Calculated properties

[r2SCAN molecular dynamics] (111) face of silicon with one chlorine atom bonded to each outermost atom, recoil ejection of SiCl from the surface, kick 50° from the outward normal at a random open azimuth to the group SiCl as a whole, which has 3 Si-Si bonds to the surface and whose Si lies 2.06 Å below the highest atom, 1.15 nm² cell at 0 K, one trajectory after a recoil of 8.811 eV: gain in potential energy (at 175.3 fs) = 6.69 eV, gain in potential energy (at 210.76 fs) = 6.89 eV, gain in potential energy (at 243.68 fs) = 6.58 eV